First-principles data

1. scheelite-type NaO4I, +0.5% biaxial strain in the (001) plane: PET-OMAD-S (machine-learned potential) energy relative to the unstrained cell 0.114 meV/atom, mean in-plane stress, positive in tension 0.250 GPa
2. cubic TiNi2Sb in Fm-3m, on the lattice of ZrNi2Sb: PBEsol mean distance to the nearest neighbour 2.701 Å, mean distance from the Ti site to its 8 nearest neighbours 2.701 Å